Ag3 O4 Sb1 (No. 161) by DFT-PBEsol => formation energy -0.51 eV/atom
Zr2NiGa3 (R-3m) by WC => density of states within about 0.4 eV of the Fermi level 0.816 states/eV per atom